Calculated properties

Q: What does rev-vdW-DF2 give for the reaction Co(Me-amd)2* → Co(CH3NC(CH2)NCH3)(Me-amd)* + H* on Si-terminated CoSi2(111) precovered with 6.1 Co per nm² (1.49 nm² cell, Me-amd: N,N'-dimethylacetamidinate) (remark: this method missed its lab check on clean surfaces' barriers; the program warned about an electronic state)?
A: The activation barrier from the adsorbed reactant is 0.63 eV and the energy of the transition state relative to the gas-phase reactant is -3.53 eV.

Q: What does DD-RSH-CAM give for the point defect W<sub>Al</sub> in cubic Ga<sub>3</sub>AlP<sub>4</sub> (P-43m) (alloy with ordered site occupancies)?
A: The zero phonon line (hole capture at charge 0) is 1.29 eV, the relaxation energy (hole capture at charge 0) is 0.09 eV, the emission peak if radiative (hole capture at charge 0) is 1.20 eV and the emission width at 300 K (hole capture at charge 0) is 0.16 eV.

Task: estimate the r2SCAN meta-GGA result for Na on Zn's site in MgZn3Se4 (P-43m) (an ordered alloy).
Answer: unpaired electrons (charge 0) 1 and unpaired electrons (charge -1) 0.0

Q: What does r2SCAN meta-GGA give for an O atom (bonded to 1 In and 2 Ga; 2.87 Å from the defect) at an O vacancy (charge 0; the missing O was bonded to 3 Ga; nearest metals Ga at 1.5 Å, Ga at 1.6 Å, Ga at 2.3 Å, In at 3.5 Å and Ga at 3.7 Å) in amorphous oxide of In and Ga in the atomic ratio 1:5 (remark: not checked against measurements; a learned potential made the glass; with the core hole its sign may differ)?
A: The initial-state O 1s binding-energy shift (relative to its element's mean in the defect-free film) is 0.00 eV and the initial-state O 1s binding-energy shift (relative to the same atom without the defect) is 0.32 eV.

Task: estimate the r²SCAN+rVV10 on rev-vdW-DF2 geometries result for an ordered monolayer of the carboxylic acid C13H26O2 (R-COOH → RCOO* + ½ H2, R = dodecyl) on unmodified titanium (0001) (surface density 4.49 molecules per nm², 1 in each cell) (remark: not checked against measurements; r2SCAN+rVV10's magnetism here may be an artefact).
Answer: work function of the uncoated surface 4.62 eV

Task: estimate the r2SCAN meta-GGA result for vacancy-mediated diffusion of substitutional Ru paired with a vacancy on the Ni sublattice along the Σ3 (112)[1-10] symmetric tilt boundary of CsCl-type NiAl (remark: not checked against measurements; may depend on the cell's width).
Answer: segregation energy from the same defect in bulk NiAl (negative if bound) -0.01 eV

Task: estimate the r²SCAN-D4//ωB97X-D3(BJ) (ωB97X-V for some structures) result for the gas-phase ligand exchange WF6 + Ga(CH3)3 → W(CH3)F5 + Ga(CH3)2F (remark: not checked against measurements; the saddle lies below the separated products).
Answer: activation enthalpy at 298 K (from separated reactants, singlet path) 40.0 kJ/mol

Q: What does DD-RSH-CAM give for the point defect Sr<sub>Sb</sub> in antimonselite (Sb<sub>2</sub>Se<sub>3</sub>) (Wyckoff position 4c, coordinated by 6 Se at an average distance of 2.95 Å)?
A: The distance from the Sr atom to its nearest neighbour, Se (charge +1) is 3.05 Å, the displacement of the Sr atom from the lattice site (charge +1) is 0.72 Å, the distance from the Sr atom to its nearest neighbour, Se (charge -1) is 3.07 Å and the displacement of the Sr atom from the lattice site (charge -1) is 0.44 Å.